First-principles data

crystal & case & theory & remark & result \\
\hline
amorphous InGaZnO4 & O atom (bonded to 2 In and 1 Ga; 2.81 Å from the defect) at an O vacancy (charge 0; the missing O was bonded to 1 In, 2 Ga and 1 Zn; nearest metals Ga at 1.5 Å, Ga at 1.7 Å, Zn at 2.2 Å, In at 2.4 Å and Ga at 3.5 Å) & DFT-r2SCAN & not checked against measurements; a learned potential made the glass; with the core hole its sign may differ & initial-state contribution to the O 1s binding energy shift from the average over O atoms in the defect-free film -0.20 eV; defect-induced initial-state shift in the O 1s binding energy of the same atom -0.05 eV \\
amorphous In-Ga-Zn-O (In:Ga:Zn = 3:1:2) & O atom (neighbours In at 2.09 Å (which has 6 O), Zn at 2.15 Å (5 O), In at 2.21 Å (6 O), In at 2.29 Å (6 O)), non-defective cell, melt-quench realization 7 & DFT-r2SCAN & not checked against measurements; a learned potential made the glass & initial-state contribution to the O 1s binding energy shift from the average over O atoms in the defect-free film -0.30 eV \\